DFT results

Nb5V3Pd in Imm2
functional: WC
remark: doubtful: it includes the strain energy of another functional's geometry
energy of mixing from Nb8Pd and V8Pd in the I4/mmm structure: 39.21 meV/atom

Nb-V-Pd compound NbV7Pd in #44
functional: WC
remark: doubtful: it includes the strain energy of another functional's geometry
energy of mixing from Nb8Pd and V8Pd in the I4/mmm structure: 15.78 meV/atom